GGA-PBEsol predicts that the (010) AgGeSiP₃ surface (Cm) (5.6 Å thick film) has a near-Fermi-level density of states (DOS, window half-width ≈ 0.2 eV) of 0.370 states/eV per atom. r²SCAN gives NbRu2RhAl2 (P4mm) a calculated energy band gap of 0.00 eV. OFR2 predicts that InSb₃S₂Te₄ (P1) has an average electron effective mass of 0.30 mₑ. PBEsol+DMFT gives CsAgRuBr6 (P312) a largest paramagnetic-state d-shell local moment at long times of 1.718 μB and a max. d-shell μ_inst of 2.121 μB. PET-OMAD-S (machine-learned potential) gives ordered Cs₂AuCuTe₀.₅SeS₀.₅ (P1) a compression modulus of 15 GPa. vdW-DF3-opt1 predicts that the (112̄0) Ni₂AgIn₂ surface (P3m1) (8.6 Å thick film) (remark: doubtful: it includes the strain energy of another functional's geometry) has a surface energy of 1.20 J m⁻². PET-OMat-S (machine-learned potential) predicts that Co incorporated on the Ru sublattice (Co(Ru)) in ScRuAl₅ (P4/mmm) (sublattice concentration 1/4) has a ΔE_sub of 0.20 eV. HSE gives ordered CdS₀.₄Se₀.₆ (R3m) a lattice parameter a of 4.269 angstrom, a length of lattice vector c of 52.36 angstrom, a calculated density of 5.202 g/cm3, a mean nearest-neighbour (NN) spacing of 2.598 angstrom and a minimum nearest-neighbour distance of 2.548 angstrom. HSE predicts that Hf₄Zr₂MnZn₅ (Cm) has a calculated energy band gap of 0.00 eV. LDA predicts that In2Al3GaTe5Se (Cm) (remark: doubtful: it includes the strain energy of another functional's geometry) has a ΔEf of -0.36 eV/atom. HSE predicts that Zr incorporated on the Ti sublattice (Zr(Ti)) in Ti₂NbVO₈ (Immm) (sublattice concentration 1/8) (remark: doubtful: it includes the strain energy of another functional's geometry) has a ΔE_sub of -0.82 eV. r²SCAN predicts that a neutral Fe-on-Pt antisite defect (Fe(Pt)) in Fe₃Co₂PtNi₆ (Pmm2) (48-atom supercell) has a mean radial displacement of the defect's first coordination shell (positive outward) of -0.031 angstrom and a greatest distance moved by any host atom of 0.072 angstrom.